Compound; Symmetry; Case; Method; Remark; Result
Sb_3 adsorbed on the (2×1) O/W(110) surface with 0.50 ML O in triply coordinated sites; -; most stable 3D or vertical isomer; r2SCAN+rVV10; -; "shortest Sb-Sb bond length in the cluster 2.69 angstrom; nearest-neighbour distance to surface O 2.38 angstrom; sum of the Bader charges of the cluster atoms 0.30 e; total Hirshfeld spin moment of the cluster 0.0 Bohr magnetons; adhesion energy relative to the free cluster frozen in its supported geometry (positive = bound) 2.25 eV"
Mo(N(CH₃)₂)4* → Mo(CH₃NCH₂)(N(CH₃)₂)3* + H* over Mo(110) at 9.1 preadsorbed CO per nm²; -; 1.75 nm² of surface per periodic cell; optB88-vdW//rev-vdW-DF2; "the same calculation in rev-vdW-DF2 missed its lab check on clean surfaces' barriers; it binds differently on the clean surface"; difference in gas-referenced transition-state energy between the covered and clean surfaces (covered − clean) 0.88 eV
Nb on Hf's site near the interface of amorphous HfO2 on amorphous SiO2; -; 0.2 Å into the amorphous HfO2 from interface 2, at a site bonded to 7 O, Fermi level at the VBM of amorphous HfO2, against bcc Nb and hcp Hf; r²SCAN; "one site in one model; includes a wider rearrangement of the stack; not converged with the cell's size; not checked against measurements"; "formation energy, charge state -3 13.83 eV; formation energy, charge state -4 18.47 eV"
tetragonal InAlP₂; P4̄m2; Na in an interstitial position; r2SCAN with HSE06 band edges; a lower state may be missing; "most positive stable charge state 1 e; lowest stable charge state 0.00 e"
C on O's site with added H near the interface of amorphous SiO2 on amorphous InGaZnO4; -; 6.7 Å into the amorphous InGaZnO4 from interface 2; HISS; "one site in one model; one charge is only metastable; the glass itself may hold the carrier; the passivant doesn't stay bonded at the defect; includes a wider rearrangement of the stack; an unsure charge correction; the same calculation in HSE06 missed its lab check"; Fermi level above the amorphous InGaZnO₄ VBM at which charge states +5 and +4 have equal formation energy 3.59 eV
hydroxylated wurtzite ZnO(0001), with 5.6 bridging OH per nm²; -; "C atom (in C7H19N2Sn; bonded to H, 2 C and Sn) of the adsorbed product of the step O-H* + Sn(iPr)(NMe2)3 → O-Sn(iPr)(NMe2)2* + HNMe2, coverage 0.92 per nm²"; r2SCAN ΔSCF on r2SCAN+rVV10 geometries; "its lab check passed, but had no case like this; the slab has an unscreened polarization field; the slab's own field lowers the top's lines by roughly 0.2 eV against the substrate's; the product may have lower forms"; C 1s core ionization energy (relative to the vacuum level of the surface with no adsorbate, calibrated using one experimental peak) 288.14 eV
Si₂Cl₆* → 2 SiCl₃* reaction on silicon-terminated NbSi₂(101̄2) carrying a 3.3 nm⁻² N(CH₃)₂ precoverage; -; 1.53 nm² of surface per periodic cell; RPBE//rev-vdW-DF2; "the surface itself rearranges; the layer rearranges into a higher form than its reference, and a lower one may exist; the search may have missed a lower arrangement of the layer; a lower path, on which other bonds change too, may exist; only an estimate, as no saddle converged"; apparent activation energy relative to the gas-phase reactant 4.35 eV
reaction Al(CH3)2Cl* → Al(CH3)2* + Cl* on Al-terminated θ-CuAl2(001) precovered with 2.2 dmap per nm²; -; 1.83 nm² cell, dmap: 1-dimethylamino-2-propoxide; optB88-vdW//rev-vdW-DF2; "the same calculation in rev-vdW-DF2 missed its lab check on clean surfaces' barriers; the surface itself rearranges; getting through the layer probably has a higher barrier; it binds differently on the clean surface; the clean surface's cell may differ in width"; difference in gas-referenced transition-state energy between the covered and clean surfaces (covered − clean) -0.17 eV